{"formula": "orthorhombic-I ZrO₂", "sg": "Pbca", "case": "-1.6% biaxial strain in the (001) plane", "xc": "DFT (PBEsol)", "remark": "doubtful", "electron effective mass [mₑ]": 1.15}
{"formula": "TaLuMg₂O₆", "sg": "R3", "xc": "DFT (PBEsol)", "electron effective mass [mₑ]": 1.96}